Calculated properties

Crystal & Symmetry & System & Theory & Remark & Substitution energy [eV] \\
\hline
Ni$_{2}$O$_{4}$Si spinel & - & Ge$_{Si}$ defect, 1 out of 4 & WC & doubtful: it includes the strain energy of another functional's geometry & 3.2 \\
GeN$_{4}$Si$_{2}$ & P2$_{1}$/m, #11 & O$_{N}$ defect (site 3 of 4), 1 out of 16 & SevenNet-l3i5 (machine-learned potential) & - & -1.1 \\
AlC$_{2}$Ti & R$\bar{3}$m, #166 & S$_{C}$ defect, 1 out of 14 & PBE & - & -2.1 \\
Mo$_{3}$Sb$_{7}$ & Im$\bar{3}$m, #229 & Pb$_{Sb}$ defect (7-fold site), 1 out of 28 & r2SCAN & doubtful: it includes the strain energy of another functional's geometry & 1.0 \\
WMoS2Te2 & P-6m2 & Bi substituting for Te, 1 in 8 & SevenNet-l3i5 (machine-learned potential) & doubtful: it includes the strain energy of another functional's geometry & 1.0 \\
CaZnC2O6 & R-3 & B substituting for C, 1 in 8 & PW91 & doubtful: it includes the strain energy of another functional's geometry & -0.8 \\
CdMg$_{4}$O$_{6}$Zn & P$\bar{3}$m1, #164 & Li$_{Zn}$ defect, 1 out of 4 & PET-OMat-S (machine-learned potential) & - & -0.7 \\
As$_{4}$Mg$_{3}$Ni$_{3}$ & R3m, #160 & Li$_{Mg}$ defect, 1 out of 9 & PBEsol & - & -0.2 \\
Nb2WMoS8 & Pmm2 & Se substituting for S (next to 1 Nb and 2 W), 1 in 16 & LDA & doubtful: it includes the strain energy of another functional's geometry & 0.8 \\
ordered Zr$_{0.5}$Ti$_{0.5}$N & R$\bar{3}$m, #166 & Pb$_{Ti}$ defect, 1 out of 7 & PBEsol & - & 8.0 \\
AlGaO$_{6}$Y$_{2}$ & R3, #146 & In$_{Y}$ defect (site 1 of 2), 1 out of 8 & PBE & doubtful: it includes the strain energy of another functional's geometry & 4.9 \\
trigonal Te & P3121 & P substituting for Te, 1 in 27 & r²SCAN+D3(BJ) & doubtful: it includes the strain energy of another functional's geometry & 0.8 \\
CNb$_{2}$Sn MAX phase & P6$_{3}$/mmc, #194 & B$_{C}$ defect, 1 out of 8 & PBEsol & doubtful & 0.1 \\
ordered Ge$_{0.125}$Si$_{0.875}$ & R3m, #160 & Al$_{Ge}$ defect, 1 out of 4 & LDA & doubtful: it includes the strain energy of another functional's geometry & 0.9 \\
ordered W$_{0.25}$Mo$_{0.75}$N & P$\bar{6}$m2, #187 & C$_{N}$ defect (next to 3 Mo and 3 W), 1 out of 16 & PET-MAD-S 1.6 (machine-learned potential) & - & 0.4 \\
W2MoC3 & P-6m2 & B substituting for C (next to 6 W), 1 in 12 & PBE & - & 0.7 \\
GeSi9 & I-4 & Sb substituting for Si (site 1 of 3), 1 in 27 & WC & doubtful: it includes the strain energy of another functional's geometry & 0.9 \\
IrCu5Al6 & Pmmm & Au substituting for Cu (next to 8 Al, 5 Cu and 1 Ir), 1 in 10 & r²SCAN+rVV10 & doubtful: it includes the strain energy of another functional's geometry & 0.1 \\
Zn2SSe & R3m & Sb substituting for S, 1 in 7 & PBE+D3 & doubtful: it includes the strain energy of another functional's geometry & 2.9 \\
MoS$_{3}$TeW & P3m1, #156 & N$_{S}$ defect (site 2 of 3), at a (0001) biaxial strain of +3% (ordered structure's axes), site fraction 1/12 & PET-OMAD-S (machine-learned potential) & doubtful: it includes the strain energy of another functional's geometry & 1.7 \\
GaInPt & F$\bar{4}$3m, #216 & Ag$_{In}$ defect, 1 out of 8 & optB88-vdW & doubtful: it includes the strain energy of another functional's geometry & 0.7 \\
ordered NbAs$_{0.75}$P$_{0.25}$ & C2, #5 & W$_{Nb}$ defect (site 1 of 3), 1 out of 16 & MACE-MPA-0+D3(BJ) (machine-learned potential) & - & 1.4 \\
ZrSnTe4 & P-3m1 & In substituting for Sn, 1 in 4 & MACE-MPA-0 (machine-learned potential) & doubtful: it includes the strain energy of another functional's geometry & -0.1 \\
Ag$_{3}$AsS$_{4}$ & P$\bar{4}$3m, #215 & Ge$_{As}$ defect, 1 out of 4 & PET-MAD-S 1.6 (machine-learned potential) & - & -1.1 \\
Si$_{4}$TiV & P2$_{1}$/m, #11 & W$_{V}$ defect, 1 out of 4 & LAK & doubtful: it includes the strain energy of another functional's geometry & 1.2 \\
Br$_{3}$Ti & - & Pb$_{Ti}$ defect in a sheet, 1 out of 8 & r2SCAN & doubtful: it includes the strain energy of another functional's geometry & 1.3 \\
FeNiCu & P3m1 & Cr substituting for Fe, 1 in 9 & PBEsol & doubtful & 0.2 \\
ordered CdTe$_{0.5}$Se$_{0.5}$ & P$\bar{4}$m2, #115 & In$_{Cd}$ defect, 1 out of 16 & r²SCAN+rVV10 & doubtful & 0.8 \\
AlN$_{6}$Sc$_{5}$ & C2/m, #12 & Mn$_{Sc}$ defect (site 1 of 3), 1 out of 15 & vdW-DF & doubtful: it includes the strain energy of another functional's geometry & 3.8 \\
ordered Sn$_{0.5}$Ge$_{0.4}$Si$_{0.1}$ & Cm, #8 & Ga$_{Sn}$ defect (site 3 of 5), 1 out of 15 & SevenNet-0 (machine-learned potential) & - & -0.1 \\
BiSb$_{3}$Se$_{3}$Te$_{3}$ & Cm, #8 & As$_{Se}$ defect (next to 3 Sb), 1 out of 9 & PBE+D3(BJ) & - & 0.9 \\
Mn$_{3}$Na$_{2}$O$_{7}$ & P$\bar{1}$, #2 & H$_{O}$ defect (site 5 of 7), 1 out of 14 & PBE+rVV10L & doubtful: it includes the strain energy of another functional's geometry & 3.5 \\